Computed values

With HSE06, we obtain for SrHgGa2Cl8 (space group R-3, No. 148) a calculated minimum direct band gap of 3.64 eV, a calculated band gap with SOC of 3.39 eV and a calculated lowest direct energy gap with spin–orbit effects of 3.65 eV.

With r2SCAN, we obtain for Pd6Cu2Si (space group P4_2/mnm, No. 136) an interband imaginary permittivity ε″ at 3 eV of 10 and an interband imaginary permittivity ε″ at 5 eV of 5.6.

With r2SCAN+rVV10, we obtain for C8H22MnSi2 (space group P-1, No. 2) a formation energy from the elements of -0.18 eV/atom.

Calculations on orthorhombic SrSnO3 (space group Pnma) with r2SCAN yield a shear modulus of 85.6 GPa, an elastic modulus of 218 GPa, a Poisson ratio (ν) of 0.28, a mass density of 6.37 g/cm3, a bulk modulus −V(∂P/∂V) of 162 GPa and a universal elastic anisotropy (AU) of 0.04. Measurements on SrSnO3 (Pnma) find a density of 6.434 g/cm³ (perovskite, from unit-cell volume).

With r2SCAN+rVV10, we obtain for HgAs (space group R-3m, No. 166) an atomic volume of 27.0 Å^3/atom.

Calculations on Ni5ZnSe (space group P4/mmm, No. 123) with r2SCAN yield an elastic constant C11 of 242 GPa, an elastic constant C12 of 132 GPa, an elastic constant C13 of 149 GPa, an elastic constant C33 of 215 GPa, an elastic constant C44 of 93.0 GPa and an elastic constant C66 of 99.3 GPa.

Calculations on K6CaCl8 (space group Fm-3m, No. 225) with r2SCAN+rVV10 shifted to the HSE06 gap yield an E_onset (direct absorption, α = 10/μm) of 7.41 eV, an optical absorption coefficient for vertical transitions at a wavelength of 589 nm of 0.00 per μm and an ideal PCE at 0.5 μm absorber thickness (direct transitions only) of 0.0 %.

With r2SCAN, we obtain for Zr6Ru7Ga16 (space group Fm-3m, No. 225) an ωp of 2.33 eV, an rms band velocity at the Fermi level of 2.69 ×10⁵ m/s and a ρ0 × λ of 28.2 ×10⁻¹⁶ Ω m².

With r2SCAN, we obtain for CaNiGa3 (space group Cmcm) a Ni 3d electron count per atom (filled states) of 8.9, a nickel 3d band centre (filled states only, Fermi level at zero) of -1.91 eV, a Ga 4s electron count per atom (filled states) of 1.2, a gallium 4s band centre (filled states only, Fermi level at zero) of -6.35 eV, a Ga 4p electron count per atom (filled states) of 2.4 and a gallium 4p band centre (filled states only, Fermi level at zero) of -3.17 eV.

Calculations on L21 Ru2MnGa with r2SCAN yield an ωp of 2.99 eV, an rms band velocity at the Fermi level of 3.22 ×10⁵ m/s and a ρ0 × λ of 18.6 ×10⁻¹⁶ Ω m².

Calculations on Sr3Cu2In3 (space group C2/m) with r2SCAN yield an elastic constant C46 of -1.8 GPa.

With r2SCAN with spin–orbit coupling, we obtain for BaCoZnGa2 (space group P4/mmm) a m_orb(Co) for M ∥ c of 0.039 μB and a μ_orb of Co (spins ∥ a) of 0.036 μB.

Calculations on C12H15Br3 (space group P-1, No. 2) with HSE06 yield a calculated band gap of 4.02 eV.

Calculations on Zr2V4Al3N3 (space group C2/c, No. 15) with r2SCAN yield a Zr 4d electron count per atom (filled states) of 2.9, a zirconium 4d band centre (filled states only, Fermi level at zero) of -2.84 eV, a V 3d electron count per atom (filled states) of 3.8, a vanadium 3d band centre (filled states only, Fermi level at zero) of -2.41 eV, an Al 3p electron count per atom (filled states) of 2.5 and an aluminum 3p band centre (filled states only, Fermi level at zero) of -3.45 eV.

Calculations on K4HoAc3S8 (space group R-3m, No. 166) with r2SCAN+rVV10 yield a conduction-band density-of-states effective mass of 0.60 m_e, an effective density of states in the conduction band at 300 K of 1.2e+19 cm⁻³, an energy separation to the next conduction band of 0.15 eV, a hole mass of 1.8 m_e, an effective hole mass for density of states calculations of 2.9 m_e and a valence-band effective DOS at 300 K of 1.3e+20 cm⁻³.

With HSE06, we obtain for Ba4SrNb3O12 (space group Im-3m, No. 229) a calculated band gap of 0.00 eV.